Task: estimate the DFT-PBEsol result for BaBe13 (space group Fm-3c).
Answer: magnetic moment 0.00 Bohr magnetons per atom

Q: What does DFT-r2SCAN give for Cu6As2Se (space group P4/nmm)?
A: The magnetic moment is 0.00 Bohr magnetons per atom.

Task: estimate the DFT-r2SCAN result for Hf3Zr4TaC4N4 (space group P63/mmc).
Answer: magnetic moment 0.00 Bohr magnetons per atom

Q: What does r2SCAN+rVV10 give for tin diselenide (SnSe2) (space group Pnma)?
A: The magnetic moment is 0.00 Bohr magnetons per atom.

Task: estimate the DFT-PBEsol result for RbCu5Au4Ge4 (space group I4/mcm).
Answer: magnetic moment 0.00 Bohr magnetons per atom

Task: estimate the DFT-r2SCAN result for calcium orthogermanate (Ca2GeO4) (space group Pbca).
Answer: magnetic moment 0.00 Bohr magnetons per atom

Task: estimate the DFT-r2SCAN result for NaSrSbO4 (space group P21/c).
Answer: magnetic moment 0.00 Bohr magnetons per atom

Task: estimate the DFT-r2SCAN result for PbSnO4 (space group Cmmm).
Answer: magnetic moment 0.00 Bohr magnetons per atom

Task: estimate the r2SCAN+U result for CdMn12Al7Si11O44(AsO4) (space group P1) (remark: the magnetic order is undecided).
Answer: magnetic moment 0.12 Bohr magnetons per atom

Q: What does DFT-r2SCAN give for NiPd2Al2Si (space group P212121)?
A: The magnetic moment is 0.00 Bohr magnetons per atom.

Task: estimate the r2SCAN+U result for Sr3Fe2O6 (space group Cc).
Answer: magnetic moment 0.00 Bohr magnetons per atom

Task: estimate the DFT-r2SCAN result for MoZn2Al5 (space group P3).
Answer: magnetic moment 0.00 Bohr magnetons per atom

Q: What does DFT-r2SCAN give for 6H-aluminum nitride?
A: The magnetic moment is 0.00 Bohr magnetons per atom.

Task: estimate the r2SCANh result for Li2Ta4O11 (space group R-3c).
Answer: magnetic moment 0.00 Bohr magnetons per atom

Task: estimate the DFT-HSE06 result for Li4MgO3 (space group Imm2).
Answer: magnetic moment 0.00 Bohr magnetons per atom

Task: estimate the DFT-r2SCAN result for LiZn2AlS4 (space group Pc).
Answer: magnetic moment 0.00 Bohr magnetons per atom

Q: What does r2SCAN+rVV10 give for BaAl2Sb2 (space group P63/mmc)?
A: The magnetic moment is 0.00 Bohr magnetons per atom.

Q: What does vdW-DF-cx give for Sc2ON2H2 (space group P-3m1)?
A: The magnetic moment is 0.00 Bohr magnetons per atom.

Q: What does DFT-r2SCAN give for SrCaYRuO6 (space group Pc)?
A: The magnetic moment is 0.00 Bohr magnetons per atom.

Q: What does r2SCAN+U give for lead nickelate (PbNiO3) (space group R3c)?
A: The magnetic moment is 0.00 Bohr magnetons per atom.

Q: What does DFT-r2SCAN give for Ta2MoC3 (space group P63/mmc)?
A: The magnetic moment is 0.00 Bohr magnetons per atom.

Task: estimate the DFT-r2SCAN result for UZr3C4 (space group I4/mmm).
Answer: magnetic moment 0.00 Bohr magnetons per atom

Task: estimate the DFT-r2SCAN result for dhcp gold.
Answer: magnetic moment 0.00 Bohr magnetons per atom

Task: estimate the DFT-r2SCAN result for Ca2Gd3Si3O13 (space group P63/m) (remark: the magnetic order is undecided).
Answer: magnetic moment 0.38 Bohr magnetons per atom

Q: What does r2SCAN+rVV10 give for NaHoGe2Te4 (space group Pbam) (remark: 4f moments left out)?
A: The magnetic moment is 0.00 Bohr magnetons per atom.

Q: What does r2SCAN+rVV10 give for Ba2Al2Se5 (space group Pbca)?
A: The magnetic moment is 0.00 Bohr magnetons per atom.

Q: What does DFT-HSE06 give for ordered Mg0.8Cd0.2O (space group R-3m)?
A: The magnetic moment is 0.00 Bohr magnetons per atom.

Q: What does r2SCAN+rVV10 give for AgInHfS4 (space group Imma)?
A: The magnetic moment is 0.00 Bohr magnetons per atom.

Q: What does r2SCANh give for NaZn5V5O17(SO4) (space group P1)?
A: The magnetic moment is 0.00 Bohr magnetons per atom.

Task: estimate the DFT-r2SCAN result for Cu2InAlO4 (space group P2/c).
Answer: magnetic moment 0.00 Bohr magnetons per atom

Task: estimate the DFT-r2SCAN result for ScB3C3 (space group R-3c).
Answer: magnetic moment 0.00 Bohr magnetons per atom

Task: estimate the r2SCAN+U+rVV10 result for MoB2O6 (space group P21).
Answer: magnetic moment 0.00 Bohr magnetons per atom